Calculated properties

ordered W0.75Mo0.25STe, Cl_S center (site 2 of 2) in a sheet, 1/12 substitution
functional: r²SCAN+D3(BJ)
remark: doubtful
work function: 3.95 eV